Simulation summary

Formula & Symmetry & Case & Theory & Remark & Result \\
\hline
gaseous SnF4(CO) & - & name: carbonyltetrafluorotin & CCSD(T)//ωB97X-D3(BJ) & not checked against measurements & vertical IP 14.60 eV; vertical electron affinity 0.89 eV; AEA (anion consists of loosely bound fragments) 2.22 eV; anion VDE (anion is a weakly bound complex of fragments) 4.05 eV \\
amorphous gallium-zinc oxide (1:2 Ga:Zn) & - & O atom (bonded to 1 Ga and 2 Zn; 3.44 Å from the defect) at an O vacancy holding one H (charge -1; as H on metal; the missing O was bonded to 1 Ga and 3 Zn; nearest metals Zn at 1.3 Å, Ga at 1.7 Å, Zn at 2.0 Å, Zn at 2.1 Å and Zn at 3.2 Å) & r²SCAN & not checked against measurements; a learned potential made the glass; it may ionize in a larger cell; metals trap two of the electrons, and in HSE06 such forms are almost never as stable as charge +1; without the cell's charged background, about 0.2 eV higher per unit of positive charge; with the core hole its sign may differ & initial-state contribution to the O 1s binding energy shift from the average over O atoms in the defect-free film -0.31 eV; O 1s binding energy shift in the initial-state approximation, relative to the same atom without the defect -0.14 eV \\
ordered Hf$_{0.5}$Zr$_{0.5}$O$_2$ & Pc & (V$_{\mathrm{O}}$ + Ga$_{\mathrm{Hf}}$) complex, O site, 2 Hf + 1 Zr neighbours at a mean 2.11 Å, net moment 1 μB at charge 0 and 0 μB at charge -1 & HISS & one charge is never the lowest (negative U); one vibration describes it poorly; the host also self-traps holes; such values missed their lab check & emission FWHM at 0 K for hole capture in charge state -1 0.48 eV \\
α-quartz silica & P3$_2$21 & (Ga$_{\mathrm{Si}}$ + As$_{\mathrm{Si}}$) complex, charge +1, spin 1/2, about C1 symmetry, nucleus: As with 4 O at 1.65 to 1.68 Å, part of the defect, 4.39 Å from the atom with the most spin & HSE06 & HSE06, which gave the structure, may spread the hole too far; the isotropic part lacks core polarization; in a test radical the isotropic part was over 25% off the all-electron value & A$_{iso}$(⁷⁵As) -1.99 MHz; ⁷⁵As anisotropic HFCC (A∥ − A$_{iso}$)/2 0.15 MHz \\
dissociation of adsorbed SiCl$_4$ into adsorbed SiCl$_3$ and Cl on Rh(100) & - & - & RPBE//rev-vdW-DF2 & the saddle is mainly another motion than the bond's breaking; further bonds break past the saddle; the reactant is unbound in this method, so this means little & energy barrier for the surface reaction from the adsorbed initial state 0.32 eV \\
Sn-O scission by HCl(aq) in Sn(CH$_3$)$_2$(OH)-OSn(OH)$_2$CH$_3$ (Sn-oxo resist cluster model) & - & 3 additional explicit water molecules, 1 M preassociated etchant, incoming ligand binds to the metal first & r2SCAN-D4/SMD//B3LYP-D4 & this method missed its lab check; includes the metal's uptake of water; the metal may hold too few waters; forms with a further bridge, which can be much lower, were left out & Gibbs energy change ΔG for forming the prereaction complex from the separated reactants at 25 °C -50.5 kJ mol⁻¹; ΔG(INT) relative to isolated reactants (bond unbroken, new metal-bound group other than H₂O, T = 25 °C) -52.5 kJ mol⁻¹; ΔG$_{PC}$ relative to isolated reactants (T = 25 °C) -43.2 kJ mol⁻¹ \\
reaction Ru(acac)3* → Ru(CH$_3$C(O)CHC(CH$_2$)O)(acac)2* + H* on Ru(10$\bar{1}$5) precovered with 4.1 CH$_3$ per nm² & - & 1.69 nm² cell, acac: acetylacetonate & rev-vdW-DF2 & this method missed its lab check on clean surfaces' barriers; any barrier to entering the layer is left out & energy of the activated complex relative to the reactant in the gas phase -2.36 eV \\
HCOOH* dissociation to HCOO* + H* on O/Mo(110) with 6.2 O atoms/nm² & - & cell cross-section 1.12 nm^2 & optB88-vdW//rev-vdW-DF2 & the same calculation in rev-vdW-DF2 missed its lab check on clean surfaces' barriers; the barrier may be too high, as the path starts above the reactants' lowest state & energy barrier for the surface reaction from the adsorbed initial state 0.58 eV \\
initially bare Si0.5Ge0.5(100), with buckled dimers (p(2×2)), after adsorbing 8.2 H per nm² & - & 1.23 nm² cell & r2SCAN+rVV10 & a rebuilt layer, which a real surface needn't reach; one random arrangement of the alloy; this method missed its lab check on level shifts & surface-modification-induced change in vacuum level relative to the electrostatic potential at the slab center -0.31 eV \\
bare Pt(111) & - & reaction WF5* → WF4* + F* (further dissociation; following WF6 → WF5* + F*; the grafted W is bonded to one Pt of the surface), 1.07 nm² cell & r2SCAN+rVV10 & not checked against measurements; its electronic state is in doubt & energy of the products relative to the reactants 0.73 eV \\
adsorbed CH$_3$O on Al-terminated Al$_3$Ta(110) carrying 10.8 pre-adsorbed O per nm² & - & cell cross-section 1.4 nm^2 & optB88-vdW//rev-vdW-DF2 & the same calculation in rev-vdW-DF2 missed its lab check on clean surfaces; the surface itself rearranges; the layer rearranges into a lower form than its reference; the layer has a lower arrangement that the search missed & reaction energy to form it from the gases CH$_4$, H$_2$O and H$_2$ -1.71 eV; adsorption energy penalty vs. the clean surface (positive = weaker binding) -1.14 eV \\
SiO$_2$ on 4H-SiC(0001) and (000-1) & - & C atom (bonded to 1 H at 1.09 Å, 1 C at 1.70 Å and 2 Si at 1.86 to 1.87 Å; 3.8 Å from the defect's centre; 0.1 Å into the amorphous SiO2 from the interface at the Si face (0001) of 4H-SiC) at an O vacancy (charge +2; 2.7 Å into the amorphous SiO2 from the interface at the Si face (0001) of 4H-SiC) in a stack & r2SCAN ΔSCF on HSE06 geometries & atoms' shifts narrowly missed their lab check; one small model of the interface; a final state kept from drawing electrons into an empty level; includes this model's interface dipole; not converged with the cell's size & C 1s binding energy minus its average over interior sites of the 4H-SiC without the defect 2.81 eV \\
the reaction CH3NC(CH3)NC* → CH2NC(CH3)NC* + H* on Co(0001) & - & - & optB88-vdW//rev-vdW-DF2 & the same calculation in rev-vdW-DF2 missed its lab check & energy barrier for the surface reaction from the adsorbed initial state 0.86 eV \\
protolytic elimination of HF from RuH(O)F$_3$ + H$_2$ to form RuH$_2$(O)F$_2$ in the gas phase & - & - & CCSD(T)//ωB97X-D3(BJ) & the same calculation in ωB97M-V missed its lab check on activation energies; a species has a lower, rearranged form; its basis overbinds saddles with such heavy atoms, so the barrier is probably too low & activation enthalpy at 298 K relative to the separated reactants on the singlet surface 97.1 kJ mol⁻¹ \\
TaN(001)/a-HfO$_2$/TaN(001) (+4.8 O/nm²) & - & interstitial H (3.2 Å into the electrode from the electrode's outer plane; nearest its centre are H at 0.0 Å, Ta at 1.7 Å and Ta at 1.8 Å) in a stack & PBEsol on r2SCAN geometries & atoms' shifts narrowly missed their lab check; one small model of the interface; the stack has a lower, rebuilt form & initial-state Ta 4f BE with the defect minus that without it, for one atom 1.7 Å from the defect center -0.31 eV; defect-induced initial-state Ta 4f binding-energy shift for one atom 1.8 Å from the defect center (lower-valued of 2 site types at that distance) 0.05 eV; defect-induced initial-state Ta 4f binding-energy shift for one atom 1.8 Å from the defect center (higher-valued of 2 site types at that distance) 0.21 eV; initial-state N 1s BE with the defect minus that without it, for one atom 2.1 Å from the defect center -0.94 eV; defect-induced initial-state N 1s binding-energy shift for one atom 2.2 Å from the defect center (lower-valued of 2 site types at that distance) -0.36 eV; defect-induced initial-state N 1s binding-energy shift for one atom 2.2 Å from the defect center (higher-valued of 2 site types at that distance) -0.16 eV \\
4H-SiC & P63mc & Nb on Si's site, 4H polytype, charge 0, spin 1/2, on the quasi-cubic site of Si, about C1 symmetry, nucleus: Si with 4 C at 1.86 to 1.89 Å, 3.21 Å from the atom with the most spin & HSE06 & not fully relaxed; the isotropic part lacks core polarization & Fermi-contact hyperfine coupling a for silicon-29 -52.6 MHz; axial spin-dipolar term b of the ²⁹Si A-tensor (A∥ = a$_{iso}$ + 2b) -2.38 MHz \\